Simulation summary

r2SCAN ΔSCF on r2SCAN+rVV10 geometries predicts that an N atom (in CuH3N2; bonded to 2 H and N; donating an H bond to O) of the adsorbed product of the step O-Cu(hfac)* + N2H4 → O-Cu(NHNH2)* + Hhfac (earlier: Cu(hfac)2 binds at O-H and loses hfac as Hhfac) on α-cristobalite SiO2(101) with 4.9 single silanols per nm² (coverage 0.61 per nm²) (remark: its lab check passed, but had no case like this; the product may have lower forms) has a BE(N 1s) relative to E_vac of the surface prior to adsorption (single-line experimental calibration) of 406.30 eV.
RPBE ΔSCF on r2SCAN+rVV10 geometries gives a surface N atom (bonded to 3 Ti, and to Si of the adsorbate; 0.1 Å above the adsorbate-free surface's top heavy atom) beside the adsorbed product of the step N-H* + SiH2Cl2 → N-SiH2Cl* + HCl on NH/TiN(111) (1 ML, bulk-continuation N sites) (surface coverage 1.08 nm⁻²) (remark: its lab check passed, but had no case like this; an idealized termination; the product may have lower forms) a N 1s BE (vs. E_F, one-point calibration to experiment) of 396.55 eV and a ΔE_B(N 1s) relative to the substrate line of -0.67 eV.
r2SCAN ΔSCF on r2SCAN+rVV10 geometries gives an N atom (bonded to N) of intact adsorbed N2O on a-HfO2 (6.7 F/nm²) (surface coverage 0.84 nm⁻²) (remark: its lab check passed, but had no case like this; one small patch, and a learned potential made the glass; the surface is metastable, as it has a lower form; less sure, as electrons probably drifted into a level that the hole pulls down) a BE(N 1s) relative to E_vac of the surface prior to adsorption (single-line experimental calibration) of 408.03 eV.
r2SCAN ΔSCF on r2SCAN+rVV10 geometries predicts that a surface N atom (bonded to 2 H and Si, and to Ni of the adsorbate; donating an H bond to N; level with the adsorbate-free surface's top heavy atom) beside the adsorbed product of the step Ni(CO)4 → Ni(CO)3* + CO on β-Si3N4(0001) with 6.0 NH2 and 6.0 NH per nm² (coverage 0.67 per nm²) (remark: its lab check passed, but had no case like this; the product may have lower forms) has a BE(N 1s) relative to E_vac of the surface prior to adsorption (single-line experimental calibration) of 402.45 eV, a ΔE_B(N 1s) relative to the substrate line of 2.03 eV, a ΔBE_initial(N 1s) vs. substrate peak of 1.50 eV and a final-state term of ΔE_B(N 1s) relative to the substrate peak of 0.53 eV.